DFT results

LDA run on polar o-HfO2 with 3.12% of the cations replaced by Ba and 1.56% of the O sites left vacant as compensation, (111) film at +1% biaxial strain, one quasi-random Hf31BaO63 cell, single domain, axis 1 the long one and 3 along the polarization as counted from fluorite (remark: not checked against measurements) finished: elastic modulus C44 = 90 GPa, elastic modulus C55 = 88 GPa, elastic modulus C66 = 122 GPa
PBEsol run on polar Pca2₁ phase of Hf0.5Zr0.5O2 with 6.25 cat.% Gd and 6.25 cat.% Ta, stress-free, one quasi-random Hf14Zr14Gd2Ta2O64 cell, single domain, axis 1 the long one and 3 along the polarization as counted from fluorite (remark: not checked against measurements) finished: elastic modulus C44 = 83 GPa, elastic modulus C55 = 84 GPa, elastic modulus C66 = 122 GPa
r2SCAN run on polar orthorhombic Hf0.5Zr0.5O2 (space group Pca2₁), (111) film at -2% biaxial strain, one quasi-random Hf16Zr16O64 cell, single domain, axis 1 the long one and 3 along the polarization as counted from fluorite (remark: not checked against measurements) finished: elastic modulus C44 = 95 GPa, elastic modulus C55 = 99 GPa, elastic modulus C66 = 139 GPa
PBEsol run on polar orthorhombic (Pca21) HfO2 with Sm on 12.5% of the cation sites and compensating vacancies on 3.12% of the O sites, stress-free, one quasi-random Hf28Sm4O62 cell, single domain, axis 1 the long one and 3 along the polarization as counted from fluorite (remark: not checked against measurements) finished: elastic modulus C44 = 74 GPa, elastic modulus C55 = 54 GPa, elastic modulus C66 = 98 GPa
r2SCAN run on polar o-phase of Hf0.5Zr0.5O2 (Pca2_1) with Ge substituting 6.25% of the cations and 3.12% of the O sites left vacant without charge compensation, stress-free, one quasi-random Hf15Zr15Ge2O62 cell, single domain, axis 1 the long one and 3 along the polarization as counted from fluorite (remark: not checked against measurements) finished: elastic modulus C44 = 83 GPa, elastic modulus C55 = 75 GPa, elastic modulus C66 = 102 GPa
r²SCAN+rVV10 run on polar orthorhombic (Pca21) Hf0.5Zr0.5O2 with La on 6.25% of the cation sites and F on 3.12% of the anion sites, stress-free, one quasi-random Hf15Zr15La2O62F2 cell, single domain, axis 1 the long one and 3 along the polarization as counted from fluorite (remark: not checked against measurements) finished: elastic modulus C44 = 86 GPa, elastic modulus C55 = 82 GPa, elastic modulus C66 = 118 GPa
r²SCAN+rVV10 run on polar orthorhombic (Pca21) HfO2 with Ba on 6.25% of the cation sites and compensating vacancies on 3.12% of the O sites, stress-free, one quasi-random Hf30Ba2O62 cell, single domain, axis 1 the long one and 3 along the polarization as counted from fluorite (remark: not checked against measurements) finished: elastic modulus C44 = 92 GPa, elastic modulus C55 = 84 GPa, elastic modulus C66 = 112 GPa
r2SCAN run on polar orthorhombic (Pca21) Hf0.5Zr0.5O2 with Ni on 6.25% of the cation sites and compensating vacancies on 3.12% of the O sites, stress-free, one quasi-random Hf15Zr15Ni2O62 cell, single domain, axis 1 the long one and 3 along the polarization as counted from fluorite (remark: not checked against measurements) finished: elastic modulus C44 = 76 GPa, elastic modulus C55 = 74 GPa, elastic modulus C66 = 101 GPa
r2SCAN run on polar orthorhombic (Pca21) HfO2 with La on 6.25% of the cation sites and Mo on 3.12% of the cation sites, stress-free, one quasi-random Hf29La2MoO64 cell, single domain, axis 1 the long one and 3 along the polarization as counted from fluorite (remark: not checked against measurements) finished: elastic modulus C44 = 88 GPa, elastic modulus C55 = 74 GPa, elastic modulus C66 = 115 GPa
r2SCAN run on polar o-ZrO2 with 18.8% of the cations replaced by Er and 4.69% of the O sites left vacant as compensation, stress-free, one quasi-random Zr26Er6O61 cell, single domain, axis 1 the long one and 3 along the polarization as counted from fluorite (remark: not checked against measurements; the polar phase is strongly distorted; a more distorted form of the stress-free polar phase is lower) finished: elastic modulus C44 = 63 GPa, elastic modulus C55 = 52 GPa, elastic modulus C66 = 73 GPa
r²SCAN+rVV10 run on polar o-ZrO2 with 6.25% of the cations replaced by Bi and 1.56% of the O sites left vacant as compensation, stress-free, one quasi-random Zr30Bi2O63 cell, single domain, axis 1 the long one and 3 along the polarization as counted from fluorite (remark: not checked against measurements) finished: elastic modulus C44 = 83 GPa, elastic modulus C55 = 80 GPa, elastic modulus C66 = 110 GPa
LDA run on polar o-Hf0.5Zr0.5O2 with 6.25% of the cations replaced by Mg and 3.12% of the O sites left vacant as compensation, stress-free, one quasi-random Hf15Zr15Mg2O62 cell, single domain, axis 1 the long one and 3 along the polarization as counted from fluorite (remark: not checked against measurements) finished: elastic modulus C44 = 73 GPa, elastic modulus C55 = 80 GPa, elastic modulus C66 = 105 GPa
r2SCAN run on polar orthorhombic (Pca21) ZrO2 with Ba on 3.12% of the cation sites and compensating vacancies on 1.56% of the O sites, stress-free, one quasi-random Zr31BaO63 cell, single domain, axis 1 the long one and 3 along the polarization as counted from fluorite (remark: not checked against measurements) finished: elastic modulus C44 = 83 GPa, elastic modulus C55 = 76 GPa, elastic modulus C66 = 108 GPa
LDA run on polar o-HfO2 with 6.25% of the cations replaced by Nd and 1.56% of the O sites left vacant as compensation, (111) film at 0% biaxial strain, one quasi-random Hf30Nd2O63 cell, single domain, axis 1 the long one and 3 along the polarization as counted from fluorite (remark: not checked against measurements) finished: elastic modulus C44 = 90 GPa, elastic modulus C55 = 88 GPa, elastic modulus C66 = 124 GPa
PBEsol run on polar o-HfO2 with 12.5% of the cations replaced by Al and 3.12% of the O sites left vacant as compensation, (001) film at -2% biaxial strain, one quasi-random Hf28Al4O62 cell, single domain, axis 1 the long one and 3 along the polarization as counted from fluorite (remark: not checked against measurements; a more distorted form of the stress-free polar phase is lower) finished: elastic modulus C44 = 81 GPa, elastic modulus C55 = 51 GPa, elastic modulus C66 = 113 GPa
r²SCAN+rVV10 run on polar Pca2₁ phase of ZrO2 with 3.12 cat.% Ca and 6.25 cat.% Nb, stress-free, one quasi-random Zr29Nb2CaO64 cell, single domain, axis 1 the long one and 3 along the polarization as counted from fluorite (remark: not checked against measurements) finished: elastic modulus C44 = 85 GPa, elastic modulus C55 = 87 GPa, elastic modulus C66 = 123 GPa